Simulation summary

[DFT (r2SCAN)] tetragonal yttrium beryllium oxide (Y2BeO4) (space group #139): ρ = 5.75 g/cm3, formation energy with respect to competing phases = 164 meV/atom, E_coh per atom = 6.80 eV atom⁻¹
[DFT (r2SCAN)] orthorhombic nickel zirconium tungsten nitride (NiZrWN4) (space group #63): V/N = 12.6 Å³ per atom
[r2SCAN+rVV10] trigonal SrB2O3(OH)2 (space group #157): net spin moment = 0.00 μ_B/atom
[hybrid DFT (HSE06)] monoclinic lead magnesium oxide (Pb11Mg18O40) (space group #12): theoretical bandgap = 1.89 eV